r²SCAN+rVV10 run on monolayer In₂S₃ in the α-In₂Se₃ structure, uniform polarization reversal at fixed lattice, starting with the fourfold metal below and sixfold above, s is the path length over all atoms (remark: not checked against measurements) finished: energy relative to the start at s = 0.39 Å = 6.7 meV per 5-atom cell, energy relative to the start at s = 0.83 Å = 20.3 meV per 5-atom cell, energy relative to the start at s = 1.35 Å = 22.4 meV per 5-atom cell, energy relative to the start at s = 1.73 Å = 5.6 meV per 5-atom cell, energy relative to the start at s = 2.15 Å = -20.3 meV per 5-atom cell, energy relative to the start at s = 2.63 Å = -24.8 meV per 5-atom cell
r²SCAN+rVV10 run on an α-In2Se3-type monolayer of In2Se3, at -4% biaxial strain, uniform polarization reversal at fixed lattice, starting with the fourfold metal below and sixfold above, s is the path length over all atoms (remark: not checked against measurements) finished: energy relative to the start at s = 0.39 Å = 4.2 meV per 5-atom cell, energy relative to the start at s = 0.9 Å = 10.7 meV per 5-atom cell, energy relative to the start at s = 1.31 Å = 1.7 meV per 5-atom cell, energy relative to the start at s = 1.72 Å = -30.3 meV per 5-atom cell, energy relative to the start at s = 2.18 Å = -78.8 meV per 5-atom cell, energy relative to the start at s = 2.59 Å = -90.9 meV per 5-atom cell